Calculated properties

wurtzite aluminum nitride (P63mc, No. 186), zirconium-oxygen pair (ZrAl–ON), charge -2 by r²SCAN (remark: such values missed their lab check) → initial-state shift in N 1s core-electron binding energy (ΔCEBE) from its perfect-crystal value, for a single atom 2.5 Å from the defect center -1.23 eV, initial-state shift in N 1s core-electron binding energy (ΔCEBE) from its perfect-crystal value, for a single atom 2.7 Å from the defect center -0.81 eV, initial-state N 1s core-level binding-energy shift relative to the perfect crystal (single atom 3.0 Å from the defect center, lower value of the 2 inequivalent sites at that distance) -1.64 eV, initial-state ΔEB(N 1s) w.r.t. perfect crystal (avg. of 2 atoms at r = 3.0 Å from defect center, higher-valued of 2 site types at this r) -0.97 eV, initial-state shift in N 1s core-electron binding energy (ΔCEBE) from its perfect-crystal value, for a single atom 3.2 Å from the defect center -1.57 eV, initial-state shift in N 1s core-electron binding energy (ΔCEBE) from its perfect-crystal value, for a single atom 3.4 Å from the defect center -1.10 eV
hexagonal gallium nitride, beryllium-magnesium pair (Be_i–Mg_Ga), charge +1 by r²SCAN (remark: such values missed their lab check) → average change in nitrogen 1s binding energy from its perfect-crystal value for 2 atoms 1.5 Å from the defect center (initial-state approximation) 0.56 eV, initial-state shift in N 1s core-electron binding energy (ΔCEBE) from its perfect-crystal value, for a single atom 2.6 Å from the defect center -0.43 eV, initial-state shift in N 1s core-electron binding energy (ΔCEBE) from its perfect-crystal value, for a single atom 2.7 Å from the defect center 1.03 eV, initial-state shift in N 1s core-electron binding energy (ΔCEBE) from its perfect-crystal value, for a single atom 2.8 Å from the defect center -0.52 eV, initial-state shift in N 1s core-electron binding energy (ΔCEBE) from its perfect-crystal value, for a single atom 3.0 Å from the defect center 0.42 eV